With r2SCAN-D4/SMD//B3LYP-D4, we obtain for the aqueous cleavage of the Al-O bond of Al(OH)2(H2O)-OSi(OH)3 (a cluster model of a silicate of Al) by oxalic acid (with 3 extra explicit water molecules and 1 M etchant, route where the new group first attaches to the metal) (remark: this method missed its lab check; includes the metal's uptake of water; the metal may hold too few waters; forms with a further bridge, which can be much lower, were left out) a G(INT3) − G(separated reactants) at 25 °C with the bond intact and a new non-water group bound to the metal of -63.6 kJ mol⁻¹, a ΔG‡ of TS4 (Al–O bond scission) measured from the separated reactants at 25 °C of -41.3 kJ mol⁻¹ and a ΔG of the product complex vs. separated reactants (25 °C) of -54.7 kJ mol⁻¹.
With LC-ωPBE-D3(BJ)/SMD//B3LYP-D4, we obtain for the aqueous cleavage of the Si-N bond of Si(NH2)(OH)2-NHSiH3 (a cluster model of silicon nitride) by OH⁻ (3 further explicit waters, etchant at 1 mol/L, associative path) (remark: this method missed its lab check) a Gibbs free energy of the third intermediate (adduct) relative to the separated reactants at 25 °C of -2.6 kJ mol⁻¹, a free energy ΔG of the fourth reaction intermediate referenced to infinitely separated reactants (adduct, 25 °C) of 43.0 kJ mol⁻¹ and a ΔG of the product complex vs. separated reactants (25 °C) of -24.1 kJ mol⁻¹.
Calculations on TiO2 etching in water (cluster Ti(OH)3-OTi(OH)3, Ti-O bond broken by 2 HF) (microsolvated by 3 additional H2O, c(preassociated etchant) = 1 mol/L, entering ligand first adds to the metal center) with r2SCAN-D4/SMD//B3LYP-D4 (remark: this method missed its lab check; includes the metal's uptake of water; the metal may hold too few waters; forms with a further bridge, which can be much lower, were left out) yield a G(INT3) − G(separated reactants) at 25 °C with the bond intact and a new non-water group bound to the metal of -69.2 kJ mol⁻¹, a G(TS4) − G(separated reactants) for H transfer at 25 °C of -35.5 kJ mol⁻¹, a Gibbs energy of the fourth intermediate relative to the separated reactants (with the bond whole and a new group other than water on the metal, 25 °C) of -33.4 kJ/mol, a relative free energy ΔG of the Ti–O bond-breaking transition state TS5 at 25 °C (separated reactants taken as zero) of -29.2 kJ mol⁻¹ and a ΔG of the product complex vs. separated reactants (25 °C) of -41.1 kJ mol⁻¹.
With r2SCAN-D4/SMD//B3LYP-D4, we obtain for the rupture of the Si–N bond of Si(NH2)2(OH)-NHSiH3 (a molecular model of silicon nitride) by the HF2⁻ anion together with the NH4⁺ cation in water (3 more waters included explicitly, 1 mol dm⁻³ etchant with its components already associated, proceeds associatively) (remark: this method missed its lab check) a Gibbs free energy of the third intermediate (adduct) relative to the separated reactants at 25 °C of -51.3 kJ mol⁻¹, a G(TS4) − G(separated reactants) for H transfer at 25 °C of -34.8 kJ mol⁻¹, a free energy ΔG of the fourth reaction intermediate referenced to infinitely separated reactants (adduct, 25 °C) of -32.4 kJ mol⁻¹, a free energy of the fifth transition state (hydrogen transfer) with respect to the isolated reactants at 25 °C of -28.3 kJ mol⁻¹, a ΔG of the fifth intermediate (adduct) vs. separated reactants at 25 °C of -26.7 kJ mol⁻¹ and a free energy of the sixth transition state (Si-N bond breaking) relative to the isolated reactants at 25 °C of -14.2 kJ mol⁻¹.
With ωB97M-V/C-PCM//B3LYP-D4, we obtain for the aqueous cleavage of the Si-N bond of Si(NH2)2F-NHSiH3 (a cluster model of silicon nitride) by HCl (3 further explicit waters, etchant at 1 mol/L, its parts already together, associative path) (remark: this method missed its lab check) a Gibbs free energy of the third intermediate (adduct) relative to the separated reactants at 25 °C of -66.0 kJ mol⁻¹, a G_rel (TS4, Si-Cl formation, 25 °C, zero at separated reactants) of 2.8 kJ mol⁻¹, a free energy ΔG of the fourth reaction intermediate referenced to infinitely separated reactants (adduct, 25 °C) of -12.1 kJ mol⁻¹, a relative free energy ΔG of the Si–N bond-breaking transition state TS5 at 25 °C (separated reactants taken as zero) of 9.2 kJ mol⁻¹ and a ΔG of the product complex vs. separated reactants (25 °C) of -40.2 kJ mol⁻¹.
With r2SCAN-D4/SMD//B3LYP-D4, we obtain for Si–N bond cleavage by F⁻ in the silicon nitride cluster model Si(NHSiH3)2F-NHSiH3 in aqueous solution (3 extra explicit H2O, [etchant] = 1 M, associative pathway) (remark: this method missed its lab check) a Gibbs free energy of the third intermediate (adduct) relative to the separated reactants at 25 °C of 42.8 kJ mol⁻¹, a free energy ΔG of the fourth reaction intermediate referenced to infinitely separated reactants (adduct, 25 °C) of 38.9 kJ mol⁻¹, a ΔG‡ of TS4 (Si–N bond scission) measured from the separated reactants at 25 °C of 40.4 kJ mol⁻¹ and a ΔG of the product complex vs. separated reactants (25 °C) of -27.8 kJ mol⁻¹.
With PBE0-D3(BJ)/SMD//B3LYP-D4, we obtain for aqueous-phase Si–O bond scission in the SiO2 cluster model Si(OH)F2-OSiH3 by HO2⁻ without O–O cleavage in the anion (3 extra explicit H2O, [etchant] = 1 M, associative pathway) (remark: this method missed its lab check) a Gibbs free energy of the third intermediate (adduct) relative to the separated reactants at 25 °C of 23.2 kJ mol⁻¹, a ΔG‡ of TS4 (Si–O bond scission) measured from the separated reactants at 25 °C of 24.8 kJ mol⁻¹ and a ΔG of the product complex vs. separated reactants (25 °C) of -22.8 kJ mol⁻¹.
With r2SCAN-D4/SMD//B3LYP-D4, we obtain for the aqueous cleavage of the Si-H bond of Si(SiH3)(NH2)(OH)-H (a cluster model of silicon with nitrogen) by F⁻ (3 extra explicit H2O, [etchant] = 1 M, associative pathway) (remark: this method missed its lab check) a Gibbs free energy of the third intermediate (adduct) relative to the separated reactants at 25 °C of 13.8 kJ mol⁻¹, a ΔG‡ of TS4 (Si–H bond scission) measured from the separated reactants at 25 °C of 52.0 kJ mol⁻¹, a Gibbs energy of the fourth intermediate relative to the separated reactants (with the bond broken and a new group on the center, 25 °C) of 16.6 kJ/mol, a free energy of the fifth transition state (hydrogen transfer) with respect to the isolated reactants at 25 °C of 15.0 kJ mol⁻¹ and a ΔG of the product complex vs. separated reactants (25 °C) of -73.8 kJ mol⁻¹.
With DLPNO-CCSD(T)/CBS//B3LYP-D4 plus ωB97M-V/SMD solvation, we obtain for the combined attack of HF and H3O⁺ on a Si(OSiH3)(OH)2-OSiH3 cluster representing SiO2 with Si–O bond rupture in aqueous medium (3 more waters included explicitly, 1 mol dm⁻³ etchant with its components already associated, proceeds associatively) (remark: this method missed its lab check) a Gibbs free energy of the third intermediate (adduct) relative to the separated reactants at 25 °C of 38.5 kJ mol⁻¹, a ΔG‡ of TS4 (Si–O bond scission) measured from the separated reactants at 25 °C of 41.5 kJ mol⁻¹ and a ΔG of the product complex vs. separated reactants (25 °C) of 18.6 kJ mol⁻¹.
With LC-ωPBE-D3(BJ)/SMD//B3LYP-D4, we obtain for the aqueous cleavage of the Si-O bond of Si(OSiH3)F2-OSiH3 (a cluster model of SiO2) by HF (6 further explicit waters, etchant at 1 mol/L, associative path) (remark: this method missed its lab check) a Gibbs free energy of the third intermediate (adduct) relative to the separated reactants at 25 °C of 29.7 kJ mol⁻¹, a ΔG‡ of TS4 (Si–O bond scission) measured from the separated reactants at 25 °C of 44.6 kJ mol⁻¹ and a ΔG of the product complex vs. separated reactants (25 °C) of 28.0 kJ mol⁻¹.
With r2SCAN-D4/SMD//B3LYP-D4, we obtain for aqueous-phase, H2PO4⁻-mediated Si–N hydrolysis of the SiN_x cluster model Si(NHSiH3)2(NH2)-NH2 (3 extra explicit H2O, [etchant] = 1 M, associative pathway) (remark: this method missed its lab check) a Gibbs free energy of the third intermediate (adduct) relative to the separated reactants at 25 °C of -5.8 kJ mol⁻¹, a free energy ΔG of the fourth reaction intermediate referenced to infinitely separated reactants (adduct, 25 °C) of -23.3 kJ mol⁻¹, a relative free energy ΔG of the Si–O bond-breaking transition state TS5 at 25 °C (separated reactants taken as zero) of 21.4 kJ mol⁻¹, a ΔG of the fifth intermediate (adduct) vs. separated reactants at 25 °C of -24.3 kJ mol⁻¹, a free energy of the sixth transition state (Si-N bond breaking) relative to the isolated reactants at 25 °C of -5.8 kJ mol⁻¹ and a ΔG of the product complex vs. separated reactants (25 °C) of -66.2 kJ mol⁻¹.
Calculations on Ge-Sn bond breaking by F⁻(aq) in GeSn modeled as a Ge(OH)3-SnH3 cluster (3 extra explicit H2O, [etchant] = 1 M, associative pathway) with PBE0-D3(BJ)/SMD//B3LYP-D4 (remark: this method missed its lab check) yield a G_rel of intermediate 3 (bond cleaved, new substituent on the central atom, 25 °C, zero at isolated reactants) of 82.7 kJ mol⁻¹, a G(TS4) − G(separated reactants) for H transfer at 25 °C of 109.4 kJ mol⁻¹ and a ΔG of the product complex vs. separated reactants (25 °C) of 46.1 kJ mol⁻¹.
Calculations on the aqueous cleavage of the Hf-O bond of Hf(OH)3-OHf(OH)3 (a cluster model of HfO2) by HF2⁻ (2 further explicit waters, etchant at 1 mol/L, a path on which the metal first binds the new group) with r2SCAN-D4/SMD//B3LYP-D4 (remark: this method missed its lab check; includes the metal's uptake of water; the metal may hold too few waters; forms with a further bridge, which can be much lower, were left out) yield a G(INT3) − G(separated reactants) at 25 °C with the bond intact and a new non-water group bound to the metal of -165.6 kJ mol⁻¹, a ΔG‡ of TS4 (Hf–O bond scission) measured from the separated reactants at 25 °C of -107.4 kJ mol⁻¹ and a ΔG of the product complex vs. separated reactants (25 °C) of -122.5 kJ mol⁻¹.
With PBE0-D3(BJ)/SMD//B3LYP-D4, we obtain for the aqueous reaction Si(NHSiH3)2F-NHSiH3 + HF + HCl (Si–N cleavage, silicon nitride cluster model) (3 more waters included explicitly, 1 mol dm⁻³ etchant with its components already associated, proceeds associatively) (remark: this method missed its lab check) a Gibbs free energy of the third intermediate (adduct) relative to the separated reactants at 25 °C of -37.1 kJ mol⁻¹, a free energy ΔG of the fourth reaction intermediate referenced to infinitely separated reactants (adduct, 25 °C) of -23.9 kJ mol⁻¹, a free energy of TS5 (2 H transfers) relative to isolated reactants at 25 °C of -9.3 kJ mol⁻¹, a ΔG of the fifth intermediate (adduct) vs. separated reactants at 25 °C of -62.4 kJ mol⁻¹, a free energy of the sixth transition state (Si-N bond breaking) relative to the isolated reactants at 25 °C of -19.9 kJ mol⁻¹ and a ΔG of the product complex vs. separated reactants (25 °C) of -68.3 kJ mol⁻¹.
With ωB97M-V/C-PCM//B3LYP-D4, we obtain for the aqueous cleavage of the Si-O bond of SiF3-OAs(OH)2 (a cluster model of arsenic-doped oxide) by water (helped by H3PO4) (3 extra explicit H2O, [etchant] = 1 M, associative pathway) (remark: this method missed its lab check) a Gibbs free energy of the third intermediate (adduct) relative to the separated reactants at 25 °C of 30.0 kJ mol⁻¹ and a ΔG of the product complex vs. separated reactants (25 °C) of 42.6 kJ mol⁻¹.
With ωB97M-V/SMD//B3LYP-D4, we obtain for the Si-N cleavage reaction in silicon nitride wet etching by aqueous H2F3⁻ (model cluster Si(NH2)2F-NHSiH3) (3 extra explicit H2O, [etchant] = 1 M, associative pathway) (remark: this method missed its lab check) a Gibbs free energy of the third intermediate (adduct) relative to the separated reactants at 25 °C of -48.1 kJ mol⁻¹, a G(TS4) − G(separated reactants) at 25 °C (TS4 involving 2 H transfers) of -37.1 kJ mol⁻¹, a free energy ΔG of the fourth reaction intermediate referenced to infinitely separated reactants (adduct, 25 °C) of -66.8 kJ mol⁻¹, a free energy of TS5 (2 H transfers) relative to isolated reactants at 25 °C of -34.7 kJ mol⁻¹, a ΔG of the fifth intermediate (adduct) vs. separated reactants at 25 °C of -81.5 kJ mol⁻¹ and a free energy of the sixth transition state (Si-N bond breaking) relative to the isolated reactants at 25 °C of -38.8 kJ mol⁻¹.
With ωB97M-V/SMD//B3LYP-D4, we obtain for the neutral hydrolysis of the Si-O bond in the silicon oxynitride cluster model Si(NH2)2(OH)-OSiH3 in water (3 additional explicit water molecules, pure water, associative mechanism) (remark: this method missed its lab check) a Gibbs free energy of the third intermediate (adduct) relative to the separated reactants at 25 °C of -26.0 kJ mol⁻¹, a ΔG‡ of TS4 (Si–O bond scission) measured from the separated reactants at 25 °C of 32.8 kJ mol⁻¹ and a ΔG of the product complex vs. separated reactants (25 °C) of -17.1 kJ mol⁻¹.
Calculations on the aqueous cleavage of the Si-O bond of SiF3-OSi(CH3)3 (a cluster model of a silylated oxide or low-k film) by water (3 additional explicit water molecules, pure water, associative mechanism) with ωB97M-V/C-PCM//B3LYP-D4 (remark: this method missed its lab check) yield a Gibbs free energy of the third intermediate (adduct) relative to the separated reactants at 25 °C of 32.0 kJ mol⁻¹, a ΔG‡ of TS4 (Si–O bond scission) measured from the separated reactants at 25 °C of 48.3 kJ mol⁻¹ and a ΔG of the product complex vs. separated reactants (25 °C) of 43.3 kJ mol⁻¹.
With r2SCAN-D4/SMD//B3LYP-D4, we obtain for the aqueous cleavage of the Si-O bond of Si(OH)F2-OSiH3 (a cluster model of SiO2) by F⁻ with NH4⁺ (3 further explicit waters, etchant at 1 mol/L, its parts already together, associative path) (remark: this method missed its lab check) a Gibbs free energy of the third intermediate (adduct) relative to the separated reactants at 25 °C of 26.3 kJ mol⁻¹ and a ΔG of the product complex vs. separated reactants (25 °C) of -9.8 kJ mol⁻¹.
Calculations on the aqueous reaction SiF3-N(SiH3)2 + HF + HCl (Si–N cleavage, silicon nitride cluster model) (3 more waters included explicitly, 1 mol dm⁻³ etchant with its components already associated, proceeds associatively) with r2SCAN-D4/SMD//B3LYP-D4 (remark: this method missed its lab check) yield a Gibbs free energy of the third intermediate (adduct) relative to the separated reactants at 25 °C of -10.1 kJ mol⁻¹, a ΔG‡ of TS4 (Si–N bond scission) measured from the separated reactants at 25 °C of -2.0 kJ mol⁻¹ and a ΔG of the product complex vs. separated reactants (25 °C) of -43.9 kJ mol⁻¹.
With PBE0-D3(BJ)/SMD//B3LYP-D4, we obtain for the aqueous cleavage of the In-O bond of [In(OH)3-OSi(OH)3]⁻ (a cluster model of a silicate of In) by HF2⁻ (3 further explicit waters, etchant at 1 mol/L, a path on which the metal first binds the new group) (remark: this method missed its lab check; continuum solvation is poor at so high a charge; includes the metal's uptake of water; the metal may hold too few waters; forms with a further bridge, which can be much lower, were left out) a G(INT3) − G(separated reactants) at 25 °C with the bond intact and a new non-water group bound to the metal of -0.4 kJ mol⁻¹, a ΔG‡ of TS4 (In–O bond scission) measured from the separated reactants at 25 °C of 3.8 kJ mol⁻¹ and a ΔG of the product complex vs. separated reactants (25 °C) of -13.4 kJ mol⁻¹.
Calculations on Ge–O bond cleavage in GeCl3-OGeH3 (a cluster model of GeO2) by H2O2 in aqueous solution with the reagent's O–O bond left intact (3 extra explicit H2O, [etchant] = 1 M, associative pathway) with ωB97M-V/C-PCM//B3LYP-D4 (remark: this method missed its lab check) yield a Gibbs free energy of the third intermediate (adduct) relative to the separated reactants at 25 °C of 44.6 kJ mol⁻¹, a G_rel (TS4, Ge-O formation, 25 °C, zero at separated reactants) of 41.5 kJ mol⁻¹, a free energy ΔG of the fourth reaction intermediate referenced to infinitely separated reactants (adduct, 25 °C) of 30.1 kJ mol⁻¹, a ΔG of the fifth intermediate (adduct) vs. separated reactants at 25 °C of 60.5 kJ mol⁻¹, an INT6 adduct free energy at 25 °C referenced to infinitely separated reactants of 33.3 kJ mol⁻¹ and a Gibbs energy of the seventh transition state relative to the separated reactants (Ge-O breaks, 25 °C) of 54.6 kJ/mol.
With LC-ωPBE-D3(BJ)/SMD//B3LYP-D4, we obtain for Y silicate Y-O scission by H2O2(aq) (cluster model Y(OH)2(H2O)-OSi(OH)3, no O-O scission) (with 3 extra explicit water molecules and 1 M etchant, route where the new group first attaches to the metal) (remark: this method missed its lab check; includes the metal's uptake of water; the metal may hold too few waters; forms with a further bridge, which can be much lower, were left out) a G(INT3) − G(separated reactants) at 25 °C with the bond intact and a new non-water group bound to the metal of -29.1 kJ mol⁻¹, a ΔG‡ of TS4 (Y–O bond scission) measured from the separated reactants at 25 °C of -5.8 kJ mol⁻¹ and a ΔG of the product complex vs. separated reactants (25 °C) of -28.3 kJ mol⁻¹.
With LC-ωPBE-D3(BJ)/SMD//B3LYP-D4, we obtain for the aqueous cleavage of the Si-O bond of Si(OH)3-OSi(OH)3 (a cluster model of SiO2) by HF with H3O⁺ (3 further explicit waters, etchant at 1 mol/L, its parts already together, associative path) (remark: this method missed its lab check) a Gibbs free energy of the third intermediate (adduct) relative to the separated reactants at 25 °C of 43.3 kJ mol⁻¹ and a ΔG of the product complex vs. separated reactants (25 °C) of 16.8 kJ mol⁻¹.